Computed values

crystal, space group, system, theory, remark, isotropic hyperfine parameter a(⁶⁹Ga) [MHz], dipolar hyperfine coupling T(⁶⁹Ga) (A∥ = A_iso + 2T) [MHz]
Ga1 N1, -, "defect pair of a Fe-for-Ga substitution and a Zn-for-Ga substitution, charge 0, spin 2, about C1 symmetry, nucleus: Ga with 4 N at 1.94 to 1.98 Å, 3.2 Å from the atom with the most spin", HSE06, the isotropic part lacks core polarization, 12.6, 1.43
zinc-blende GaP, F-43m, "Nb on Ga's site, charge +1, spin 1/2, about D2d symmetry, nucleus: Ga with 4 P at 2.36 Å, 7.72 Å from the atom with the most spin, mean of 8 alike", r2SCAN on HSE06 geometries, the isotropic part lacks core polarization; in a test radical the isotropic part was over 25% off the all-electron value, 4.02, 0.25
β-Ga2O3, -, "defect pair of a F-for-O substitution and a Zn-for-Ga substitution, charge +1, spin 1/2, on the Ga site with 4 O at a mean 1.84 Å and the O site with 3 Ga at a mean 1.91 Å, about C1 symmetry, nucleus: Ga with 6 O at 1.92 to 2.07 Å, 2.03 Å from the atom with the most spin", PBEsol on HSE06 geometries, the isotropic part lacks core polarization, -41.5, -0.11
zinc-blende GaAs, F-43m, "Ga on As's site next to Ga on As's site, charge 0, spin 1, about Cs symmetry, nucleus: Ga with 3 As at 2.44 to 2.45 Å and 1 Ga at 2.57 Å, 2.57 Å from the atom with the most spin, mean of 2 alike", DD-PBE0 on HSE06 geometries, the ground state is unsure; the isotropic part lacks core polarization, 150, 30.4